Calculated properties

2H-Se₂W was studied in GW (G0W0 from LDA) (remark: doubtful), where its theoretical bandgap energy equals 1.64 eV. As measured, it has a band gap of 1.2 eV (n-type).

Within GW (G0W0 from PBE), cubic ZrO2 (Fm-3m) is found to have a theoretical bandgap energy of 4.66 eV. Measurements on it find a band gap of 6.1 eV (cubic, direct).

GeN₂OSi (Cm) was studied in optB88-vdW, where its theoretical bandgap energy equals 3.27 eV.

Cd₃S₂Se (P3m1) (-1% (0001) biaxial strain) was studied in GW (G0W0 from PBE), where its theoretical bandgap energy equals 1.26 eV.